First-principles data

- Al₂CoTi₈ [Immm, No. 71]: r2SCAN ⟨V_Bader⟩(Ti) 14.0 Å³, ⟨V_Bader⟩(Co) 22.4 Å³, ⟨V_Bader⟩(Al) 23.0 Å³
- CuFeCr4Se8 [F-43m]: r2SCAN ⟨V_Bader⟩(Cu) 15.3 Å³, ⟨V_Bader⟩(Fe) 13.9 Å³, ⟨V_Bader⟩(Cr) 10.6 Å³, ⟨V_Bader⟩(Se) 26.7 Å³
- LaAg2IrO6 [P21/c]: r2SCAN ⟨V_Bader⟩(Ag) 17.1 Å³, ⟨V_Bader⟩(La) 18.2 Å³, ⟨V_Bader⟩(Ir) 10.2 Å³, ⟨V_Bader⟩(O) 12.0 Å³
- Sr3Zn8Al3 [Immm]: r2SCAN ⟨V_Bader⟩(Sr) 18.7 Å³, ⟨V_Bader⟩(Zn) 21.5 Å³, ⟨V_Bader⟩(Al) 18.4 Å³
- TiCo2Al3 [P4/mmm]: r2SCAN ⟨V_Bader⟩(Ti) 13.0 Å³, ⟨V_Bader⟩(Co) 19.0 Å³, ⟨V_Bader⟩(Al) 8.8 Å³
- CuInCr4S8 [F-43m]: r2SCAN ⟨V_Bader⟩(Cu) 14.4 Å³, ⟨V_Bader⟩(In) 18.1 Å³, ⟨V_Bader⟩(Cr) 9.7 Å³, ⟨V_Bader⟩(S) 23.0 Å³
- IrTl₂NaCl₆ [Fm-3m, No. 225]: r2SCAN+rVV10 ⟨V_Bader⟩(Na) 8.2 Å³, ⟨V_Bader⟩(Tl) 31.1 Å³, ⟨V_Bader⟩(Ir) 14.4 Å³, ⟨V_Bader⟩(Cl) 27.1 Å³
- LiPF₆ (lithium hexafluorophosphate) [R-3, No. 148]: r2SCAN ⟨V_Bader⟩(Li) 3.0 Å³, ⟨V_Bader⟩(P) 2.1 Å³, ⟨V_Bader⟩(F) 13.4 Å³